Computed values

* Nb4B2SnP (space group P-6m2): DFT-HSE06 computed band-gap energy 0.00 eV